DFT results

r2SCAN molecular dynamics gives the recoil ejection of Cl from the surface of chlorine-modified reconstructed m-HfO$_{2}$(001), with O replaced by 2 Cl (2.8 per 100 Å²) (T = 0 K, cell area A = 1.06 nm², E$_{recoil}$ = 7.568 eV, outward and ⊥ surface, Cl bound to 3 substrate Hf atoms, height −2.26 Å relative to the topmost atom, single trajectory) a rise of the Cl (at 73.26 fs) of 3.55 Å, a rise of the Cl (at 89.57 fs) of 4.07 Å and a rise of the Cl (at 104.3 fs) of 4.51 Å.